Calculated properties

crystal  symmetry  method  first-step mass loss due to S release [%]
Na3VS4 (sodium tetrathiovanadate)  P-421c  r²SCAN+rVV10  12.9
KInS2  R-3m  r²SCAN+rVV10  14.7
TlLuS2  R3m  r²SCAN+rVV10  3.6